{"compound": "Mg₆CdFeO₈", "space_group": "P4/mmm, No. 123", "system": "under biaxial strain of +1% in the (001) plane, other dimensions fixed", "method": "PET-OMat-S (machine-learned potential)", "ΔE vs. the undeformed cell [meV/atom]": 2.060, "average in-plane stress (tensile positive) [GPa]": 3.087}
{"compound": "InNbC2", "space_group": "P63mc", "method": "PBEsol", "electron band mass [m0]": 0.48}